rVV10 gives Ta2VW3 (P4/mmm, no. 123) a DOS within ~0.2 eV of E_F of 0.797 states/eV per atom.
r2SCAN+rVV10 predicts that HfZrSnTe6 (P3m1, no. 156) (+1.6% equibiaxial strain in (11-20)) has a DOS within ~0.2 eV of E_F of 0.200 states/eV per atom, an E_strain of 2.531 meV/atom and a half-trace of the in-plane stress tensor (compression negative) of 0.830 GPa.
DFT-PBEsol predicts that Si7C3 (Cm, no. 8) has a DOS within ~0.2 eV of E_F of 0.126 states/eV per atom.
DFT-r2SCAN gives CoAg3Ti3Al (C222) a DOS within ~0.2 eV of E_F of 0.696 states/eV per atom, a spin polarisation of the electronic states near the Fermi level of 12.49 % and a largest local spin magnetic moment μ_spin of 1.389 μB.
vdW-DF-C09 predicts that Fe3Co2Ni (C2/m) (at 9 GPa) has a DOS within ~0.2 eV of E_F of 1.532 states/eV per atom, a spin polarisation of the electronic states near the Fermi level of 24.89 % and a largest local spin magnetic moment μ_spin of 2.086 μB.
vdW-DF gives Zr4Ti2NbBi (Amm2, no. 38) a DOS within ~0.2 eV of E_F of 1.129 states/eV per atom.
r2SCAN+SOC predicts that LaOs2Hg2C (P4/mmm, no. 123) (constrained to the LaOs2Zn2C lattice) has a DOS within ~0.2 eV of E_F of 0.478 states/eV per atom.
rev-vdW-DF2 predicts that NbSn2Te6 (C2/m) has a DOS within ~0.2 eV of E_F of 0.718 states/eV per atom.
optB88-vdW predicts that TiTa2Al2 (P4/mbm, no. 127) (constrained to the TiMo2Al2 lattice) has a DOS within ~0.2 eV of E_F of 0.661 states/eV per atom.
WC predicts that TaCo2 (Fd-3m) has a DOS within ~0.2 eV of E_F of 1.407 states/eV per atom, a spin polarisation of the electronic states near the Fermi level of -15.08 % and a largest local spin magnetic moment μ_spin of 0.290 μB.
optB88-vdW gives BaCuAg2In (I4mm) (+3% uniaxial strain along [001]) a DOS within ~0.2 eV of E_F of 0.533 states/eV per atom.
LDA+SOC gives VCo (P4/nmm, no. 129) a DOS within ~0.2 eV of E_F of 1.275 states/eV per atom, a largest local spin magnetic moment μ_spin of 0.806 μB and a largest orbital moment magnitude on any atom of 0.048 μB.
DFT-PBEsol gives Na2Hg2CaBi2 (R-3m, no. 166) ((0001)-plane biaxial strain: +2%, cell clamped out of plane) a DOS within ~0.2 eV of E_F of 0.337 states/eV per atom, an E_strain of 5.698 meV/atom and a half-trace of the in-plane stress tensor (compression negative) of 1.519 GPa.
DFT-r2SCAN predicts that Hf2NbSb (P4/mmm, no. 123) has a DOS within ~0.2 eV of E_F of 0.576 states/eV per atom and a ⟨v_F⟩ of 4.550 10⁵ m/s.
DFT-r2SCAN predicts that Rb2KHg3Bi2 (R-3m, no. 166) has a DOS within ~0.2 eV of E_F of 0.698 states/eV per atom.
DFT-r2SCAN gives BaPd2As2 (C2/m, no. 12) (at 3 GPa) (remark: doubtful) a DOS within ~0.2 eV of E_F of 0.417 states/eV per atom.
MS0 gives Be2Hf (P6/mmm, no. 191) (+0.75% uniaxial strain parallel to [11-20]) a DOS within ~0.2 eV of E_F of 0.520 states/eV per atom, a ⟨v_F⟩ of 4.968 10⁵ m/s, an E_strain of 0.538 meV/atom and a σ_uniaxial (tensile > 0) of 1.798 GPa.
DFT-r2SCAN predicts that Fe6PtPdNi2 (P4mm, no. 99) (-3% equibiaxial strain in (001)) has a DOS within ~0.2 eV of E_F of 0.632 states/eV per atom, a spin polarisation of the electronic states near the Fermi level of -54.50 % and a largest local spin magnetic moment μ_spin of 3.009 μB.
HSE06+D3(BJ) predicts that SnPt2S2Se4 (P3m1, no. 156) has a DOS within ~0.2 eV of E_F of 0.050 states/eV per atom.
DFT-r2SCAN gives BaYCu2Pb2 (P-3m1) a DOS within ~0.2 eV of E_F of 0.426 states/eV per atom.
DFT-PBEsol gives CrB-type zirconium monosilicide (uniaxial ε_[100] = +2.25%, ε_⊥ = 0) a DOS within ~0.2 eV of E_F of 0.276 states/eV per atom, a ⟨v_F⟩ of 4.627 10⁵ m/s, an E_strain of 6.158 meV/atom and a σ_uniaxial (tensile > 0) of 5.041 GPa.
TPSS gives Cd2SnS2Te (P-3m1) a DOS within ~0.2 eV of E_F of 0.130 states/eV per atom.
vdW-DF2 predicts that TiWCo6 (Fm-3m, no. 225) has a DOS within ~0.2 eV of E_F of 1.032 states/eV per atom, a Voigt–Reuss–Hill shear modulus of 119.7 GPa, a Young's modulus (Voigt–Reuss–Hill average) of 302.2 GPa, a c11 of 327.0 GPa, a c12 of 154.1 GPa and a c44 of 148.9 GPa.
DFT-PBEsol gives Ba2Ag4CuGe3 (P-4m2) (+0.5% biaxial strain in the (001) plane) (remark: doubtful) a DOS within ~0.2 eV of E_F of 0.414 states/eV per atom.